Computed values

According to SevenNet-l3i5+D3(BJ) (machine-learned potential), ZrSnS3Se [P3m1] has a formation energy per atom of -1.00 eV/atom.